Computed values

Q: What does PET-MAD-S 1.6 (machine-learned potential) give for B5P2AsSb2 (space group R3m)?
A: The shear modulus (Hill average) is 109.1 GPa, the Young's modulus (Hill average) is 257.0 GPa, the elastic constant C11 is 286.1 GPa, the elastic constant C12 is 63.59 GPa, the elastic constant C13 is 40.94 GPa and the elastic constant C33 is 332.6 GPa.

Q: What does GGA-PBEsol give for Al2B6N5P3 (space group P3m1)?
A: The shear modulus (Hill average) is 137.6 GPa, the Young's modulus (Hill average) is 339.0 GPa, the elastic constant C11 is 385.2 GPa, the elastic constant C12 is 130.0 GPa, the elastic constant C13 is 74.49 GPa and the elastic constant C33 is 582.2 GPa.

Task: estimate the PET-MAD-S 1.6 (machine-learned potential) result for BeCdGe2As4 (space group I-42m).
Answer: shear modulus (Hill average) 36.37 GPa, Young's modulus (Hill average) 91.91 GPa, elastic constant C11 101.3 GPa, elastic constant C12 46.35 GPa, elastic constant C13 48.67 GPa and elastic constant C33 93.60 GPa

Q: What does MACE-MPA-0 (machine-learned potential) give for TiWCo5RhAl4 (space group Pmmm)?
A: The shear modulus (Hill average) is 51.19 GPa, the Young's modulus (Hill average) is 141.7 GPa, the Poisson's ratio (Hill average) is 0.384, the longitudinal speed of sound in a polycrystal is 5.809 km/s, the transverse speed of sound in a polycrystal is 2.522 km/s and the elastic Debye temperature is 363.7 K.